Simulation summary

crystal; symmetry; functional; remark; net magnetic moment [μB/atom]
Co2 Ir1 Mn2 Sb1; No. 164; DFT (r2SCAN); -; 1.67
B2 Ba1 O6 Zr1; No. 167; DFT (r2SCAN); -; 0.00
B1 N1 Ni1 Th1; No. 129; DFT (r2SCAN); -; 0.00
Al3 Ti2 Zn9 Zr4; No. 166; DFT (PBE); -; 0.21
Ta3Ir13P2; P4/mmm; DFT (r2SCAN); -; 0.00
Ir1 Lu1 Zn1 Zr1; No. 129; DFT (r2SCAN); -; 0.00
Cl4 N2 O3 S6; No. 1; r²SCAN+D3; -; 0.00
Ho1 In2 O6 Sm1; No. 38; optB86b-vdW; 4f moments left out; 0.00
MoTeSe; P3m1; r²SCAN+rVV10; -; 0.00
cubic Na3PS4; -; hybrid DFT (HSE06); -; 0.00
C1 Cd1 N2; No. 166; r²SCANh; -; 0.00
I4 Tl1 Y1; No. 60; DFT (r2SCAN); -; 0.00
Fe4Ni4C; I4/mmm; DFT (r2SCAN); -; 1.49
DyMgCu2; Fm-3m; DFT (PBE); 4f moments left out; 0.00
Eu2 K2 O1 Te2; No. 139; r²SCAN+rVV10; the magnetic order is undecided; 2.00
Pr2SiO4(CN2); P-1; DFT (r2SCAN); 4f moments left out; 0.00
Y2O2(TeO3); P-1; DFT (PBE); -; 0.00
Bi1 Cs1 F6; No. 148; hybrid DFT (HSE06); -; 0.00
Se2 Si1; No. 72; DFT (r2SCAN); -; 0.00
Au2 Hf5 Rh4 Sn6; No. 8; DFT (r2SCAN); -; 0.00
C6 Cd2 Fe1 N6; No. 162; DFT (r2SCAN); -; 0.00
I2 La2 Rh1; No. 166; r²SCAN+D3; -; 0.00
Mn3CuC; Pm-3m; DFT (PBE); -; 1.60
CuAu-ordered CuInS2; P-4m2; hybrid DFT (HSE06); -; 0.00